First-principles data

Q: What does r2SCAN meta-GGA give for LiLa4VO8 (lithium lanthanum vanadium oxide) (#65)?
A: The magnetic moment is 0.0 μB per atom.